{"compound": "ZrCd", "space_group": "No. 129", "system": "(110)-oriented surface, film 8.7 angstroms in thickness", "method": "r2SCAN", "γ_surf [J/m²]": 1.39}